DFT results

Calculations on Al2NP (P3m1) (-2.4% biaxial strain in the (0001) plane) with DFT-PBE yield a lowest optical phonon at the zone centre (negative if imaginary) of 141.9 cm⁻¹.

With PBE0, we obtain for cubic TaPb2ScO6 a computed band gap of 4.85 eV.

With RPBE, we obtain for FeLi3N2 (Ibam) a density of states within about 0.4 eV of the Fermi level of 0.378 states/eV per atom, a spin polarisation near the Fermi level of -35.40 % and a largest spin moment on one atom of 0.839 μB.

Calculations on defect chalcopyrite Al2HgSe4 (I-4) (under 2 GPa) with optB88-vdW yield a mean electron mass of 0.17 m_e.

With LAK, we obtain for an ultrathin sheet of TiZrPt2S8 an ionization energy of 6.43 eV.

With PBEsol+D3, we obtain for MgZnO2 (P3m1) (+0.75% biaxial strain in the (11-20) plane) an energy relative to the unstrained cell of 0.521 meV/atom and a mean in-plane stress, positive in tension of 0.996 GPa.

With DFT-PBEsol, we obtain for Ge3SiO8 (C2/m) (uniaxial [001] strain of -0.8%) a mean electron mass of 0.28 m_e.

With DFT-PBE, we obtain for Hf3SrBa2O9 (P4/mmm) a volume of 14.6 Å³/atom.